Calculated properties

| Formula | Symmetry | Method | ΔHf [eV per atom] |
|---|---|---|---|
| CrTiAs | P-62m | r2SCAN | -0.6 |